First-principles data

Ca₂SF₂ [P3̄m1]; HSE; calculated bandgap energy 4.69 eV
Mn₂FeSi [Pmmm]; PET-OMat-S (machine-learned potential) (remark: without LO-TO splitting); highest optical phonon frequency at Γ 388 1/cm
ordered Sr₀.₅Ca₀.₅Cu [Amm2]; SCAN (remark: doubtful: it includes the strain energy of another functional's geometry); heat of formation -0.11 eV per atom
InB₃P₂Sb₂ [P3m1]; PET-OMat-S (machine-learned potential); bulk modulus B 89 GPa
ordered CuGa₂AsSe₀.₅S₁.₅ [C2]; r²SCAN; mean interatomic distance between selenium and its 4 nearest neighbouring atoms 2.441 Å; mean interatomic distance between sulfur and its 4 nearest neighbouring atoms 2.320 Å
CsKSe [P42/mmc]; GGA-PBEsol; D_calc 3.223 g cm⁻³; mean nearest-neighbour distance 3.476 Å; cell parameter a 5.687 Å; lattice parameter c 7.996 Å; average nearest-neighbor distance at the 4-coordinate K site 3.476 Å
Sc3Zn2Ga [P-3m1], +1.6% biaxial strain in the (0001) plane; r²SCAN; volume 19.0 Å3/atom
RbLi2Sb [R-3m]; WC; lowest zone-center optical phonon frequency (negative if imaginary) 45.41 1/cm
wurtzite BP [P63mc], +0.8% uniaxial strain along [0001]; r²SCAN; elastic strain energy 1.037 meV per atom; applied uniaxial stress (σ > 0 for tension) 3.739 GPa
Pt2IrGe [Fmmm]; GGA-PBEsol; volume 14.7 Å3/atom
Sn3TeS2Se3 [P3m1]; rVV10; second-order elastic constant C33 32.41 GPa; second-order elastic constant C44 8.38 GPa; ν (Hill average) 0.309
SrRu₂Si₂ [I4/mmm]; r²SCAN; c-axis resistivity–mean free path product 33.45 10⁻¹⁶ Ω m²
HfFeCoGa [F-43m]; HSE; bulk modulus B 198 GPa
CoPd₃Si₈ [Pm3̄m]; MS-B86bl; calculated bandgap energy 0.00 eV
Ge2SnS2Se [P3m1]; GGA-PBEsol; GH 31.06 GPa; aggregate Young's modulus Y (VRH) 76.97 GPa; second-order elastic constant C11 109.2 GPa; second-order elastic constant C12 25.09 GPa; second-order elastic constant C13 33.43 GPa; second-order elastic constant C33 57.02 GPa
D019 WCo₃ [P6₃/mmc], -3% biaxial strain in the (0001) plane; PET-OMat-S (machine-learned potential); elastic strain energy 38.73 meV per atom; average in-plane stress (tensile positive) -19.10 GPa